gaseous CoCl2(NH3), name: amminedichlorocobalt | ωB97M-V//ωB97X-D3(BJ) | contribution of cobalt 3d atomic orbitals to the molecular orbital holding the excess electron in the dissociated anion 95 % | contribution of chlorine 3p atomic orbitals to the molecular orbital holding the excess electron in the dissociated anion 4 % | root-mean-square (RMS) radius of the attached electron's orbital in the fragmented anion 0.9 Å
gaseous Co(tmeda), name: (tetramethylethylenediamine)cobalt | ωB97M-V//ωB97X-D3(BJ) | contribution of cobalt 3d atomic orbitals to the molecular orbital holding the excess electron in the dissociated anion 98 % | root-mean-square (RMS) radius of the attached electron's orbital in the fragmented anion 0.8 Å